First-principles data

SiC (P21, no. 4)
functional: HISS
band gap calculated with HISS: 3.85 eV
calculated Eg^dir − Eg (HISS): 0.14 eV
measured: SiC (phase not stated): band gap 3.25 eV